Computed values

| formula | symmetry | method | remark | GaAl₃N₂Sb₂–GaAl₃N₂As₂ mixing energy (Cmm2 endmembers as reference) [meV atom⁻¹] |
|---|---|---|---|---|
| GaAl₃N₂SbAs | Cm | PBEsol | doubtful: the cell and its end members may not have kept one structure | 25.71 |
| Ga2Al6N4SbAs3 | Cm | PET-OMat-S (machine-learned potential) | doubtful: the cell and its end members may not have kept one structure | 37.55 |